Formula & Space group & System & Method & Result \\
\hline
Ca3Fe2PbO9 & P-3m1 & - & DFT-r2SCAN & magnetic moment 0.41 Bohr magnetons per atom \\
Zn2Hg2SSe3 & P3m1 & +1.6% biaxial strain in the (0001) plane & DFT-HSE06 & calculated band gap 0.81 eV \\